Simulation summary

Crystal & System & Method & Remark & Result \\
\hline
F-terminated Si$_{0.5}$Ge$_{0.5}$(100)-(2×1) with one F per dimer atom & etch step (*Si)SiF3 + *Ge-F → *Si-*Ge + SiF4(g), where the two that stay were already bonded before the step (SiF4 leaving, with a neighbour's F; once the site has reacted with 2 F2), at the Si that starts bonded to F at 1.56, F at 1.58, F at 1.60 and Si at 2.33 Å, whose 2.33 Å bond breaks, 1.22 nm² cell & transition-state theory on r2SCAN+rVV10 & this method missed its lab check on barriers; one random arrangement of the alloy & log₁₀[k(25 °C)/s⁻¹] for the barrier-crossing step -3.8; log₁₀[k(250 °C)/s⁻¹] for the barrier-crossing step 3.3; log₁₀[k(600 °C)/s⁻¹] for the barrier-crossing step 7.0 \\
bare m-HfO$_2$($\bar{1}$11) surface & ligand transfer O* + TaF5 → O-TaF4* + F*, which hands F to a top Hf atom (originally bonded to 6 O), 1.31 nm² cell & transition-state theory on HSE06-D3(BJ)//r2SCAN+rVV10 & not checked against measurements; a higher saddle may lie on the way & log10 of the first-order rate constant in s⁻¹ for reaction of the adsorbed reactant at 150 °C 3.4; log10 of the first-order rate constant in s⁻¹ for reaction of the adsorbed reactant at 250 °C 5.0; log10 of the first-order rate constant in s⁻¹ for reaction of the adsorbed reactant at 350 °C 6.1 \\
(0001) surface of α-Al$_2$O$_3$, hydroxylated with 15.3 bridging OH per nm² & reaction O-H* + O-B(OH)2* → (O)2B(OH)* + H2O (condensation; following O-H* + BCl3 → O-BCl2* + HCl and then O-BCl2* + H2O → O-BCl(OH)* + HCl and then O-BCl(OH)* + H2O → O-B(OH)2* + HCl; the grafted B is bonded to one O of the surface), 1.37 nm² cell & transition-state theory on HSE06-D3(BJ)//r2SCAN+rVV10 & not checked against measurements & common logarithm of the barrier-crossing rate coefficient in s⁻¹ at 100 °C -9.6; common logarithm of the barrier-crossing rate coefficient in s⁻¹ at 200 °C -4.9; common logarithm of the barrier-crossing rate coefficient in s⁻¹ at 300 °C -1.9; common logarithm of the barrier-crossing rate coefficient in s⁻¹ at 400 °C 0.2 \\
otherwise clean Si (001)-2×1 surface with +3.0% in-plane lattice strain & reaction SiH2Cl* → SiHCl* + H* (decomposition of an adsorbed fragment; the group's H moves to a surface Si atom that is three or more bonds from its site, and its Si atom bonds to a surface Si atom that is two bonds from its site) at the two atoms of one dimer (Si-SiH2Cl and Si-Cl), 2.51 nm² cell & transition-state theory on r2SCAN+rVV10 & this method missed its lab check on barriers; a bare dimer is flat rather than buckled in some state; a lower path may exist; on this stretched face a flat dimer may be lower; the reference surface relaxed to a lower form & base-10 logarithm of the barrier-crossing rate constant in s⁻¹ at 400 °C 2.8; base-10 logarithm of the barrier-crossing rate constant in s⁻¹ at 600 °C 5.2; base-10 logarithm of the barrier-crossing rate constant in s⁻¹ at 800 °C 6.6; base-10 logarithm of the barrier-crossing rate constant in s⁻¹ at 1000 °C 7.7 \\
(0001) surface of β-Si$_3$N$_4$ terminated by NH$_2$ (6.0 nm⁻²) and NH (6.0 nm⁻²) & etch step (*N)2(*NH)Sn(NH2) + HCl(g) → (*N)2(*NH)SnCl + NH3(g) (HCl replacing NH2; Sn in place of the reacting Si atom), 1.50 nm² cell & transition-state theory on rev-vdW-DF2//r2SCAN+rVV10 & r2SCAN+rVV10 missed its lab check on barriers; a higher saddle may lie on the way; the saddle covers only a later part of the step & log10 of the barrier-crossing rate constant in s⁻¹ from the path's initial state at 25 °C 10.7; log10 of the barrier-crossing rate constant in s⁻¹ from the path's initial state at 250 °C 11.8 \\
NH$_2$-terminated α-cristobalite SiO$_2$(101) at 4.9 NH$_2$ nm⁻² & etch step (*O)3Si(OH) + H2O(g) + H2O(g) → (*O)2Si(OH)2 + *OH + H2O(g) (H2O breaking the Si-O back bond, with a second H2O as the proton's relay), 1.63 nm² cell & transition-state theory on r2SCAN+rVV10 & this method missed its lab check on barriers; a lower path may exist; the surface is metastable, as it has a lower form & base-10 logarithm of the first-order rate constant in s⁻¹ for reaction of the adsorbed reactant at 25 °C -14.3; base-10 logarithm of the first-order rate constant in s⁻¹ for reaction of the adsorbed reactant at 250 °C -3.2; base-10 logarithm of the first-order rate constant in s⁻¹ for reaction of the adsorbed reactant at 600 °C 2.6 \\
hydroxylated β-Ga$_2$O$_3$(010) surface (5.8 terminal OH nm⁻², 5.8 bridging OH nm⁻²) & reaction O-H* + Ta(NMe2)5 → O-Ta(NMe2)4* + HNMe2 (first ligand exchange), 1.37 nm² cell & transition-state theory on rev-vdW-DF2//r2SCAN+rVV10 & r2SCAN+rVV10 missed its lab check on barriers & log₁₀ of the first-order rate constant for reaction from the adsorbed state, in s⁻¹, at 100 °C 7.9; log₁₀ of the first-order rate constant for reaction from the adsorbed state, in s⁻¹, at 200 °C 8.7; log₁₀ of the first-order rate constant for reaction from the adsorbed state, in s⁻¹, at 300 °C 9.3; log₁₀ of the first-order rate constant for reaction from the adsorbed state, in s⁻¹, at 400 °C 9.6 \\
clean (111) surface of Pt & reaction Me* + H* → CH4 (ligand's removal by adsorbed hydrogen; following CH4 → Me* + H*), 1.07 nm² cell & transition-state theory on r2SCAN+rVV10 & not checked against measurements; its electronic state is in doubt & base-10 logarithm of the barrier-crossing rate constant in s⁻¹ at 100 °C 1.5; base-10 logarithm of the barrier-crossing rate constant in s⁻¹ at 200 °C 4.0; base-10 logarithm of the barrier-crossing rate constant in s⁻¹ at 300 °C 5.6; base-10 logarithm of the barrier-crossing rate constant in s⁻¹ at 400 °C 6.8 \\
uncovered InAs(110) surface & reaction H2O → OH* + H* (dissociative adsorption), 1.57 nm² cell & transition-state theory on r2SCAN+rVV10 & this method missed its lab check on barriers & log₁₀ of the first-order rate constant for reaction from the adsorbed state, in s⁻¹, at 400 °C 2.3 \\
clean (0001) surface of Co & reaction F* + SiF3* → SiF4 (ligand's removal by a reducing agent's fragment; following SiF4 → SiF3* + F*; the grafted Si is bonded to one Co of the surface), 0.84 nm² cell & transition-state theory on rev-vdW-DF2//r2SCAN+rVV10 & not checked against measurements & base-10 logarithm of the barrier-crossing rate constant in s⁻¹ at 100 °C 4.7; base-10 logarithm of the barrier-crossing rate constant in s⁻¹ at 200 °C 6.4; base-10 logarithm of the barrier-crossing rate constant in s⁻¹ at 300 °C 7.4; base-10 logarithm of the barrier-crossing rate constant in s⁻¹ at 400 °C 8.2 \\
H-terminated Ge(100)-(2×1) with one H per dimer atom & reaction Ge-H* + ZrCl4 → Ge-ZrCl3* + HCl (ligand exchange on a hydrogen-ended surface), 1.28 nm² cell & transition-state theory on rev-vdW-DF2//r2SCAN+rVV10 & not checked against measurements; the products lie above the transition state & log₁₀ of the first-order rate constant for reaction from the adsorbed state, in s⁻¹, at 300 °C 1.7; log₁₀ of the first-order rate constant for reaction from the adsorbed state, in s⁻¹, at 400 °C 3.4 \\
β-ZrF$_4$($\bar{1}$11) slab & ligand transfer F* + AlH(CH3)2 → H* + AlF(CH3)2, which hands H to a top Zr atom (originally bonded to 6 F), 1.80 nm² cell & transition-state theory on r2SCAN+rVV10 & this method missed its lab check on barriers; a higher saddle may lie on the way; a lower path may exist; the products lie above the transition state & log10 of the first-order rate constant in s⁻¹ for reaction of the adsorbed reactant at 150 °C 6.3; log10 of the first-order rate constant in s⁻¹ for reaction of the adsorbed reactant at 250 °C 7.6; log10 of the first-order rate constant in s⁻¹ for reaction of the adsorbed reactant at 350 °C 8.5 \\